DFT results

We ran transition-state theory on r²SCAN+rVV10 (no better than guessing on published processes) on the initial uptake of bis(acetylacetonato)dicarbonylruthenium with no inhibitor on bare Pt(111) as against amorphous SiO2 with 4.1 × 10¹⁴ OH/cm² (precursor gas at 10 Pa) (remark: this method missed its lab check on sticking probabilities; first steps on ideal surfaces, not a film's selectivity; one patch of a glass that a learned potential made; the limits are for a further step that takes 1 s or no time; the slab has a lower form; this approach missed its lab check on selectivity; uptake on Pt(111) may be too high; uptake on SiO2 is rough) and found that its lower limit of log10 of the uptake-rate ratio Pt(111)/SiO2 at 150 °C is 5.9 and its upper limit of log10(R_Pt(111)/R_SiO2) for uptake at 150 °C is 11.0.